Compound, Symmetry, System, Theory, Remark, Result
tetragonal barium titanate, -, +0.5% (001) biaxial strain, PBEsol+U, -, "energy relative to the unstrained cell 0.531 meV/atom; mean in-plane stress, positive in tension 1.457 GPa"
monoclinic palladium nickel silicide (PdNi3Si4), No. 6, -1.2% strain applied along the [001] axis, GFN1-xTB (tight binding), doubtful: it relaxed to a cell whose proportions differ from the given one's by over 8%, "energy relative to the unstrained cell 0.321 meV/atom; uniaxial stress, positive in tension -0.712 GPa"
rhombohedral tungsten disulfide, -, -1.6% strain applied along the [11-20] axis, optB88-vdW, -, "energy relative to the unstrained cell 3.418 meV/atom; uniaxial stress, positive in tension -3.776 GPa"
trigonal ordered Cd0.5Zn0.5Se0.5Te0.5, No. 156, +0.8% strain applied along the [11-20] axis, Stillinger-Weber (force field), -, "energy relative to the unstrained cell 0.373 meV/atom; uniaxial stress, positive in tension 0.539 GPa"